Relaxed structures from a DFT study of Re on W's site at the 1/2⟨111⟩ screw dislocation in W (Im-3m)

They can include metastable forms and reference structures, such as a clean host or a free molecule. Learned potentials proposed many of the starting structures, and made any amorphous part.

The defect in the dipole's cell (ReW692), relaxed in PBEsol with the first 510 atoms held:
693
Lattice="27.0911 -24.573 1.3645 27.0911 24.573 -1.3645 0 0 8.1959" pbc="T T T"
W 27.739 21.22 -1.048
W 14.846 12.286 -0.56
W 38.057 12.286 -0.622
W 18.725 10.058 -0.394
W 18.725 14.513 -0.394
W 34.188 14.516 -0.444
W 18.73 5.598 -0.292
W 22.596 7.825 -0.271
W 30.321 7.82 -0.297
W 26.46 10.053 -0.285
W 22.595 12.285 -0.315
W 30.324 12.285 -0.341
W 26.46 14.517 -0.285
W 22.596 16.746 -0.27
W 30.321 16.75 -0.297
W 26.457 5.587 -0.202
W 26.457 18.983 -0.201
W 30.312 21.222 -0.164
W 18.73 1.13 -0.056
W 9.648 3.382 -0.082
W 22.593 3.359 -0.137
W 26.447 1.117 -0.048
W 26.448 23.455 -0.047
W 9.663 7.834 0.073
W 18.719 -3.354 0.215
W 14.889 -1.138 0.218
W 13.558 5.616 0.33
W 13.552 10.061 0.293
W 4.501 -1.111 0.377
W 50.966 -1.122 0.412
W 36.767 14.515 0.355
W 14.84 -5.6 0.491
W 8.349 1.134 0.536
W 17.436 7.83 0.506
W 17.432 12.285 0.46
W 32.9 12.285 0.502
W 32.897 16.749 0.546
W 38.052 -10.062 0.614
W 4.494 3.365 0.618
W 21.306 10.056 0.584
W 29.036 10.053 0.603
W 25.172 12.285 0.616
W 21.306 14.514 0.584
W 29.035 14.518 0.603
W 13.577 1.143 0.677
W 17.444 3.369 0.681
W 21.307 5.595 0.679
W 29.031 5.586 0.688
W 25.172 7.822 0.658
W 25.172 16.748 0.659
W 21.307 18.976 0.68
W 29.031 18.985 0.689
W 10.966 -7.831 0.756
W 10.956 -3.378 0.835
W 25.167 3.355 0.781
W 25.166 21.217 0.783
W 21.302 1.125 0.865
W 8.365 5.604 0.854
W 7.092 -5.594 1.009
W 29.011 -3.359 1.044
W 17.446 -1.116 1.026
W 25.157 -1.118 0.955
W 25.147 -18.984 1.107
W 25.147 -5.588 1.108
W 21.292 -3.351 1.072
W 12.257 3.415 1.137
W 12.257 7.837 1.137
W 32.874 -18.973 1.198
W 21.283 -16.751 1.203
W 29.008 -16.746 1.177
W 25.144 -14.517 1.191
W 21.28 -12.286 1.248
W 29.009 -12.286 1.222
W 25.144 -10.054 1.192
W 21.283 -7.821 1.204
W 29.009 -7.825 1.177
W 49.684 -3.36 1.23
W 7.067 -1.116 1.246
W 32.879 -14.514 1.3
W 32.879 -10.059 1.301
W 17.422 -5.593 1.263
W 16.141 10.059 1.327
W 35.477 12.286 1.317
W 16.141 14.512 1.328
W 17.416 -10.056 1.35
W 13.556 -3.378 1.437
W 3.211 1.126 1.408
W 16.149 5.603 1.419
W 35.476 16.746 1.351
W 13.547 -12.287 1.528
W 36.758 -12.287 1.467
W 13.547 -7.831 1.515
W 20.017 7.828 1.501
W 23.884 10.054 1.53
W 31.611 10.053 1.461
W 20.015 12.285 1.454
W 27.748 12.285 1.518
W 23.884 14.516 1.531
W 31.611 14.518 1.461
W 20.017 16.743 1.502
W 10.935 1.141 1.594
W 7.069 3.37 1.591
W 23.882 5.591 1.617
W 27.747 7.82 1.56
W 27.747 16.75 1.561
W 23.882 18.98 1.618
W 31.605 18.983 1.552
W 40.643 -10.062 1.658
W 16.163 1.133 1.737
W 20.019 3.365 1.655
W 27.739 3.351 1.683
W 27.739 21.22 1.684
W 9.673 -5.6 1.781
W 23.876 1.121 1.778
W 27.728 -23.452 1.859
W 20.012 -1.111 1.896
W 27.729 -1.121 1.861
W 10.956 5.617 1.943
W 23.865 -21.221 1.955
W 27.721 -18.98 2.021
W 27.722 -5.591 2.021
W 23.865 -3.352 1.955
W 23.857 -16.751 2.078
W 31.587 -16.744 2.137
W 27.72 -14.516 2.108
W 23.856 -12.286 2.12
W 27.72 -10.055 2.108
W 23.857 -7.821 2.079
W 31.587 -7.828 2.138
W 19.999 -5.588 2.088
W 5.793 -3.355 2.058
W 16.145 -3.365 2.138
W 9.624 -1.138 2.056
W 38.057 12.286 2.11
W 19.993 -14.518 2.177
W 31.589 -12.286 2.185
W 19.993 -10.054 2.177
W 1.929 -1.114 2.218
W 14.85 7.834 2.201
W 14.846 12.286 2.172
W 35.463 -14.513 2.311
W 16.127 -12.286 2.321
W 35.463 -10.06 2.311
W 16.128 -7.826 2.288
W 5.783 1.13 2.329
W 52.247 1.117 2.321
W 18.725 10.058 2.338
W 18.725 14.513 2.338
W 34.188 14.516 2.288
W 14.865 3.382 2.354
W 18.73 5.598 2.44
W 30.321 7.82 2.435
W 26.46 10.053 2.447
W 22.595 12.285 2.417
W 30.324 12.285 2.391
W 26.46 14.517 2.447
W 30.321 16.75 2.435
W 39.348 -12.287 2.501
W 12.256 -10.059 2.502
W 12.257 -5.603 2.502
W 12.258 -1.144 2.499
W 26.457 5.587 2.53
W 22.596 7.825 2.461
W 22.596 16.746 2.462
W 26.457 18.983 2.531
W 9.648 3.382 2.65
W 22.593 3.359 2.595
W 30.312 21.222 2.568
W 18.73 1.13 2.676
W 26.447 1.117 2.684
W 26.448 23.455 2.685
W 22.584 -1.114 2.787
W 9.663 7.834 2.805
W 26.437 -21.217 2.856
W 8.368 -3.366 2.867
W 18.719 -3.354 2.947
W 26.438 -3.355 2.857
W 22.573 -18.986 2.95
W 30.297 -18.976 2.959
W 26.432 -16.749 2.979
W 22.568 -14.518 3.035
W 26.432 -12.285 3.023
W 22.568 -10.053 3.035
W 26.432 -7.823 2.98
W 22.573 -5.587 2.95
W 30.297 -5.596 2.959
W 14.889 -1.138 2.95
W 13.552 10.061 3.025
W 34.168 -16.743 3.132
W 30.298 -14.515 3.054
W 18.704 -12.286 3.137
W 30.298 -10.057 3.055
W 18.707 -7.823 3.093
W 4.501 -1.111 3.109
W 50.966 -1.122 3.144
W 13.558 5.616 3.062
W 36.767 14.515 3.087
W 34.172 -12.286 3.178
W 14.84 -5.6 3.223
W 17.436 7.83 3.238
W 17.432 12.285 3.192
W 32.9 12.285 3.234
W 38.052 -14.512 3.345
W 14.837 -10.058 3.283
W 38.052 -10.062 3.346
W 8.349 1.134 3.268
W 21.306 10.056 3.316
W 29.036 10.053 3.335
W 25.172 12.285 3.348
W 21.306 14.514 3.316
W 29.035 14.518 3.335
W 32.897 16.749 3.278
W 13.577 1.143 3.409
W 4.494 3.365 3.35
W 17.444 3.369 3.413
W 21.307 5.595 3.411
W 29.031 5.586 3.42
W 25.172 7.822 3.39
W 25.172 16.748 3.391
W 21.307 18.976 3.412
W 29.031 18.985 3.421
W 10.966 -7.831 3.488
W 25.167 3.355 3.513
W 25.166 21.217 3.515
W 10.956 -3.378 3.567
W 21.302 1.125 3.597
W 8.365 5.604 3.586
W 7.092 -5.594 3.741
W 25.157 -1.118 3.687
W 29.011 -21.213 3.774
W 25.147 -18.984 3.839
W 25.147 -5.588 3.84
W 21.292 -3.351 3.804
W 29.011 -3.359 3.776
W 17.446 -1.116 3.758
W 32.874 -18.973 3.93
W 21.283 -16.751 3.935
W 29.008 -16.746 3.909
W 25.144 -14.517 3.923
W 25.144 -10.054 3.924
W 21.283 -7.821 3.936
W 29.009 -7.825 3.909
W 12.257 3.415 3.869
W 12.257 7.837 3.869
W 32.879 -14.514 4.032
W 21.28 -12.286 3.98
W 29.009 -12.286 3.954
W 32.879 -10.059 4.033
W 17.422 -5.593 3.995
W 49.684 -3.36 3.962
W 7.067 -1.116 3.978
W 35.477 12.286 4.049
W 17.416 -10.056 4.082
W 3.211 1.126 4.14
W 16.141 10.059 4.059
W 16.141 14.512 4.06
W 35.476 16.746 4.083
W 36.758 -12.287 4.199
W 13.547 -7.831 4.247
W 13.556 -3.378 4.169
W 16.149 5.603 4.151
W 20.017 7.828 4.233
W 31.611 10.053 4.193
W 20.015 12.285 4.186
W 31.611 14.518 4.193
W 20.017 16.743 4.234
W 13.547 -12.287 4.26
W 10.935 1.141 4.326
W 7.069 3.37 4.323
W 23.882 5.591 4.349
W 27.747 7.82 4.292
W 23.884 10.054 4.262
W 27.748 12.285 4.25
W 23.884 14.516 4.263
W 27.747 16.75 4.293
W 31.605 18.983 4.283
W 40.643 -10.062 4.39
W 20.019 3.365 4.387
W 27.739 3.351 4.415
W 23.882 18.98 4.35
W 27.739 21.22 4.416
W 9.673 -5.6 4.513
W 16.163 1.133 4.469
W 23.876 1.121 4.51
W 27.728 -23.452 4.591
W 20.012 -1.111 4.628
W 27.729 -1.121 4.593
W 23.865 -21.221 4.687
W 23.865 -3.352 4.687
W 10.956 5.617 4.675
W 27.721 -18.98 4.753
W 23.857 -16.751 4.81
W 27.72 -14.516 4.84
W 27.72 -10.055 4.84
W 23.857 -7.821 4.811
W 19.999 -5.588 4.82
W 27.722 -5.591 4.753
W 5.793 -3.355 4.79
W 9.624 -1.138 4.788
W 38.057 12.286 4.842
W 31.587 -16.744 4.869
W 19.993 -14.518 4.909
W 23.856 -12.286 4.852
W 31.589 -12.286 4.917
W 19.993 -10.054 4.909
W 31.587 -7.828 4.87
W 16.145 -3.365 4.87
W 14.85 7.834 4.933
W 14.846 12.286 4.904
W 35.463 -14.513 5.043
W 35.463 -10.06 5.043
W 16.128 -7.827 5.02
W 1.929 -1.114 4.95
W 34.188 14.516 5.02
W 16.127 -12.286 5.053
W 5.783 1.13 5.061
W 52.247 1.117 5.053
W 14.865 3.382 5.086
W 18.725 10.058 5.07
W 22.595 12.285 5.149
W 30.324 12.285 5.123
W 18.725 14.513 5.07
W 39.348 -12.287 5.233
W 12.256 -10.059 5.234
W 12.257 -5.603 5.234
W 12.258 -1.144 5.231
W 18.73 5.598 5.172
W 22.596 7.825 5.193
W 30.321 7.82 5.167
W 26.46 10.053 5.179
W 26.46 14.517 5.179
W 22.596 16.746 5.194
W 30.321 16.75 5.167
W 22.593 3.359 5.327
W 26.457 5.587 5.262
W 26.457 18.983 5.263
W 30.312 21.222 5.3
W 18.73 1.13 5.408
W 26.447 1.117 5.416
W 9.648 3.382 5.382
W 26.448 23.455 5.417
W 22.584 -1.114 5.519
W 9.663 7.834 5.537
W 26.437 -21.217 5.588
W 8.368 -3.366 5.599
W 26.438 -3.355 5.589
W 22.573 -18.986 5.682
W 30.297 -18.976 5.691
W 26.432 -16.749 5.711
W 26.432 -7.823 5.712
W 22.573 -5.587 5.682
W 30.297 -5.596 5.691
W 18.719 -3.354 5.679
W 14.889 -1.138 5.682
W 22.568 -14.518 5.767
W 30.298 -14.515 5.786
W 26.432 -12.285 5.755
W 22.568 -10.053 5.767
W 30.298 -10.057 5.786
W 18.707 -7.823 5.825
W 4.501 -1.111 5.841
W 13.558 5.616 5.794
W 13.552 10.061 5.757
W 36.767 14.515 5.819
W 34.168 -16.743 5.864
W 18.704 -12.286 5.869
W 34.172 -12.286 5.91
W 50.966 -1.122 5.876
W 17.432 12.285 5.924
W 14.837 -10.058 6.015
W 14.84 -5.6 5.955
W 8.349 1.134 6
W 17.436 7.83 5.97
W 21.306 10.056 6.048
W 32.9 12.285 5.966
W 21.306 14.514 6.048
W 32.897 16.749 6.01
W 38.052 -14.512 6.077
W 38.052 -10.062 6.078
W 13.577 1.143 6.141
W 4.494 3.365 6.082
W 17.444 3.369 6.145
W 21.307 5.595 6.143
W 25.172 7.822 6.122
W 29.036 10.053 6.067
W 25.172 12.285 6.08
W 29.035 14.518 6.067
W 25.172 16.748 6.123
W 21.307 18.976 6.144
W 10.966 -7.831 6.22
W 25.167 3.355 6.245
W 29.031 5.586 6.152
W 29.031 18.985 6.153
W 25.166 21.217 6.247
W 10.956 -3.378 6.299
W 21.302 1.125 6.329
W 8.365 5.604 6.318
W 25.157 -1.118 6.419
W 29.011 -21.213 6.506
W 7.092 -5.594 6.473
W 21.292 -3.351 6.536
W 29.011 -3.359 6.508
W 17.446 -1.116 6.49
W 25.147 -18.984 6.571
W 29.008 -16.746 6.641
W 29.009 -7.825 6.641
W 25.147 -5.588 6.572
W 12.257 3.415 6.601
W 12.257 7.837 6.601
W 32.874 -18.973 6.662
W 21.283 -16.751 6.667
W 25.144 -14.517 6.655
W 21.28 -12.286 6.712
W 29.009 -12.286 6.686
W 25.144 -10.054 6.655
W 21.283 -7.821 6.668
W 17.422 -5.593 6.727
W 49.684 -3.36 6.693
W 7.067 -1.116 6.71
W 32.879 -14.514 6.764
W 17.416 -10.056 6.814
W 32.879 -10.059 6.765
W 16.141 10.059 6.791
W 35.477 12.286 6.781
W 16.141 14.512 6.792
W 35.476 16.746 6.815
W 36.758 -12.287 6.931
W 13.556 -3.378 6.901
W 3.211 1.126 6.872
W 16.149 5.603 6.883
W 31.611 10.053 6.925
W 20.015 12.285 6.918
W 31.611 14.518 6.926
W 13.547 -12.287 6.992
W 13.547 -7.831 6.979
W 20.017 7.828 6.965
W 27.747 7.82 7.024
W 23.884 10.054 6.994
W 27.748 12.285 6.982
W 23.884 14.516 6.995
W 20.017 16.743 6.966
W 27.747 16.75 7.025
W 31.605 18.983 7.016
W 40.643 -10.062 7.122
W 10.935 1.141 7.058
W 7.069 3.37 7.055
W 20.019 3.365 7.119
W 27.739 3.351 7.147
W 23.882 5.591 7.081
W 23.882 18.98 7.082
W 9.673 -5.6 7.245
W 16.163 1.133 7.201
W 23.876 1.121 7.242
W 27.728 -23.452 7.323
W 27.729 -1.121 7.325
W 23.865 -21.221 7.419
W 23.865 -3.352 7.419
W 20.012 -1.111 7.36
W 10.956 5.617 7.407
W 27.721 -18.98 7.485
W 23.857 -16.751 7.542
W 23.857 -7.821 7.543
W 27.722 -5.591 7.485
W 5.793 -3.355 7.522
W 9.624 -1.138 7.52
W 31.587 -16.744 7.601
W 19.993 -14.518 7.641
W 27.72 -14.516 7.572
W 23.856 -12.286 7.584
W 31.589 -12.286 7.649
W 19.993 -10.054 7.641
W 27.72 -10.055 7.572
W 31.587 -7.828 7.602
W 19.999 -5.588 7.552
W 16.145 -3.365 7.602
W 1.929 -1.114 7.682
W 14.85 7.834 7.665
W 35.463 -14.513 7.775
W 16.127 -12.286 7.785
W 35.463 -10.06 7.775
W 16.128 -7.827 7.752
W 5.783 1.13 7.793
W 52.247 1.117 7.785
W 14.865 3.382 7.819
W 39.348 -12.287 7.966
W 12.256 -10.059 7.966
W 12.257 -5.603 7.966
W 12.258 -1.144 7.963
W 26.437 -21.217 8.32
W 8.368 -3.366 8.331
W 26.438 -3.355 8.321
W 22.584 -1.114 8.251
W 22.573 -18.986 8.414
W 30.297 -18.976 8.423
W 26.432 -16.749 8.443
W 26.432 -7.823 8.444
W 22.573 -5.587 8.414
W 30.297 -5.596 8.423
W 22.568 -14.518 8.499
W 30.298 -14.515 8.518
W 26.432 -12.285 8.487
W 22.568 -10.053 8.499
W 30.298 -10.057 8.519
W 34.168 -16.743 8.596
W 18.704 -12.286 8.601
W 34.172 -12.286 8.642
W 18.707 -7.823 8.557
W 14.837 -10.058 8.748
W 38.052 -14.512 8.809
W 29.011 -21.213 9.238
W 34.188 10.055 -0.442
W 30.312 3.35 -0.163
W 44.512 5.591 -0.104
W 40.646 3.366 0.069
W 34.163 -3.368 0.231
W 38.038 -1.124 0.241
W 40.638 7.827 0.15
W 47.109 -3.366 0.289
W 43.252 -1.131 0.369
W 36.766 5.593 0.423
W 36.768 10.056 0.357
W 47.103 1.11 0.529
W 32.898 7.822 0.548
W 38.047 -5.613 0.579
W 36.723 1.137 0.706
W 32.885 3.353 0.697
W 47.09 5.589 0.721
W 41.941 -7.834 0.835
W 43.235 3.361 0.766
W 29.021 1.113 0.854
W 43.219 7.826 0.922
W 41.952 -3.376 0.987
W 32.875 -1.131 0.967
W 45.82 -5.6 1.073
W 39.347 5.595 1.139
W 39.348 10.057 1.138
W 32.875 -5.599 1.201
Re 39.341 1.15 1.152
W 36.744 -3.377 1.29
W 45.82 -1.131 1.308
W 17.415 -14.517 1.35
W 36.755 -7.833 1.439
W 49.675 1.113 1.421
W 35.477 7.825 1.354
W 35.459 3.361 1.509
W 41.971 1.137 1.564
W 45.81 3.353 1.578
W 31.605 5.588 1.554
W 40.648 -5.613 1.695
W 31.592 1.11 1.746
W 44.526 -7.831 1.871
W 35.444 -1.131 1.906
W 41.929 5.593 1.853
W 41.928 10.056 1.919
W 31.586 -3.365 1.985
W 44.533 -3.369 2.045
W 40.659 -1.119 2.041
W 38.058 7.827 2.126
W 35.457 -5.603 2.223
W 48.393 -1.127 2.23
W 38.048 3.368 2.209
W 34.189 10.055 2.29
W 44.536 1.116 2.389
W 48.383 3.351 2.437
W 34.183 5.591 2.38
W 39.348 -7.837 2.502
W 39.351 -3.408 2.504
W 34.157 1.115 2.618
W 30.312 3.35 2.569
W 44.512 5.592 2.627
W 43.238 -5.602 2.784
W 30.303 -1.126 2.776
W 40.648 3.369 2.8
W 40.637 7.827 2.882
W 34.162 -3.369 2.962
W 47.109 -3.366 3.02
W 38.027 -1.146 2.98
W 18.707 -16.75 3.092
W 34.169 -7.83 3.135
W 43.25 -1.131 3.095
W 36.768 10.056 3.089
W 36.762 5.599 3.155
W 38.047 -5.614 3.31
W 47.102 1.11 3.26
W 32.898 7.822 3.28
W 36.706 1.134 3.438
W 32.884 3.353 3.429
W 43.237 3.363 3.497
W 47.09 5.589 3.453
W 41.941 -7.834 3.566
W 29.02 1.113 3.586
W 41.954 -3.378 3.717
W 32.875 -1.131 3.699
W 43.218 7.824 3.653
W 45.82 -5.6 3.804
W 32.875 -5.599 3.933
W 39.342 1.142 3.865
W 39.346 5.595 3.869
W 39.348 10.057 3.87
W 36.74 -3.382 4.022
W 45.821 -1.132 4.039
W 17.416 -14.517 4.082
W 35.478 7.824 4.086
W 36.755 -7.833 4.171
W 49.675 1.113 4.153
W 35.457 3.364 4.241
W 41.98 1.135 4.302
W 45.81 3.354 4.31
W 31.605 5.588 4.286
W 40.648 -5.615 4.428
W 31.592 1.11 4.478
W 44.526 -7.83 4.602
W 35.44 -1.135 4.642
W 41.929 5.594 4.586
W 31.585 -3.366 4.717
W 41.928 10.056 4.651
W 44.533 -3.369 4.777
W 40.668 -1.137 4.773
W 38.048 3.371 4.941
W 38.058 7.828 4.86
W 35.456 -5.603 4.955
W 48.392 -1.127 4.962
W 34.189 10.055 5.022
W 44.538 1.114 5.119
W 34.182 5.591 5.113
W 39.348 -7.837 5.234
W 39.348 -3.412 5.235
W 48.383 3.35 5.169
W 30.312 3.35 5.301
W 34.158 1.114 5.352
W 44.513 5.592 5.358
W 43.239 -5.603 5.516
W 30.303 -1.126 5.508
W 40.648 3.37 5.533
W 40.637 7.828 5.613
W 34.163 -3.369 5.695
W 38.03 -1.141 5.705
W 18.706 -16.75 5.824
W 47.11 -3.367 5.753
W 43.256 -1.136 5.829
W 36.768 10.056 5.821
W 34.169 -7.83 5.867
W 36.766 5.594 5.887
W 38.047 -5.615 6.042
W 47.103 1.11 5.992
W 32.898 7.822 6.012
W 36.716 1.136 6.165
W 32.885 3.353 6.161
W 43.238 3.364 6.23
W 47.09 5.589 6.185
W 41.941 -7.834 6.299
W 29.02 1.113 6.318
W 32.874 -1.132 6.431
W 43.218 7.824 6.386
W 45.82 -5.6 6.537
W 41.955 -3.381 6.45
W 39.346 1.14 6.631
W 39.349 5.595 6.605
W 39.348 10.058 6.602
W 32.875 -5.598 6.665
W 17.415 -14.517 6.814
W 36.742 -3.379 6.755
W 45.82 -1.131 6.772
W 35.478 7.824 6.818
W 36.755 -7.833 6.903
W 49.675 1.113 6.885
W 41.991 1.133 7.027
W 35.458 3.363 6.974
W 45.811 3.353 7.043
W 31.605 5.588 7.018
W 40.648 -5.614 7.16
W 31.593 1.11 7.211
W 44.526 -7.831 7.335
W 41.932 5.599 7.318
W 31.586 -3.365 7.45
W 35.446 -1.131 7.376
W 41.928 10.056 7.382
W 44.533 -3.369 7.51
W 40.67 -1.141 7.498
W 38.058 7.827 7.59
W 35.457 -5.601 7.687
W 48.393 -1.127 7.694
W 38.046 3.37 7.675
W 34.183 5.591 7.845
W 44.539 1.116 7.853
W 48.383 3.351 7.901
W 39.347 -7.837 7.966
W 39.344 -3.408 7.966
W 34.159 1.115 8.082
W 43.238 -5.603 8.248
W 30.303 -1.126 8.24
W 18.707 -16.75 8.556
W 34.169 -7.83 8.599
